* BaCsBr3 [Pnma]: r²SCAN+rVV10+SOC effective mass of electrons 0.57 m₀